{"compound": "PbS₂Zn", "space_group": "Cm", "system": "(010) surface, 7.6 Å thin film", "method": "RPBE", "remark": "doubtful: it includes the strain energy of another functional's geometry", "specific surface energy [J/m^2]": -0.20}
{"compound": "GeSiTi", "space_group": "C2/c", "system": "(001) surface, 6.5 Å thin film", "method": "LDA", "E_vac − E_F [eV]": 4.08}